Computed values

crystal; space group; case; theory; energy of substitution [eV]
YRh₂Sn intermetallic; No. 123; Sb_Sn, 1/8 substitution; PBEsol; 0.31
Sr₂AgGa₃ intermetallic; No. 69; Si_Ga (site 1 of 2), 1/18 substitution; PBEsol; -0.12